DFT results

When the reaction N-H* + Ru(tmm)(CO)3 → N-Ru(CO)3(tmm·H)* (Ru(tmm)(CO)3 = tricarbonyl(trimethylenemethane)ruthenium) at a full inhibitor layer of CF3COOH (bound by CF3COOH + NH2* → C2O2F3* + NH3; 3.4 per nm²) on amorphous Si3N4 with 4.3 NH2 and 4.3 NH per nm² (1.16 nm² cell) is calculated with rev-vdW-DF2//r²SCAN+rVV10 (remark: not checked against measurements; its edge-sharing tetrahedra may be unusually reactive; one patch of a glass that a learned potential made; the slab has a lower form), the reaction energy with the products still adsorbed, referenced to the separated reactants is 1.00 eV. When the reaction [C5H7O2]* + Mo(cht)(CO)3 → [C5H7O2]Mo(cht)(CO)2* + CO (Mo(cht)(CO)3 = tricarbonyl(cycloheptatriene)molybdenum) at a full inhibitor layer of acetylacetone (enol) (bound by Hacac + OH* → C5H7O2* + H2O; 3.6 per nm²), less one molecule per cell, on amorphous Al2O3 with 7.2 OH per nm² (1.11 nm² cell) is calculated with r²SCAN+rVV10 (remark: not checked against measurements; one patch of a glass that a learned potential made; the slab has a lower form), the reaction energy with the products still adsorbed, referenced to the separated reactants is 0.48 eV and the reaction energy from the separated reactants to the separated products is 0.80 eV.